| Formula | Space group | Method | Result |
|---|---|---|---|
| Ca2Y2O5 | P-1 | r2SCAN | volume per atom 15 Å³ per atom |
| MoGa2B | P-1 | r2SCAN | ΔEf -0.2 eV/atom |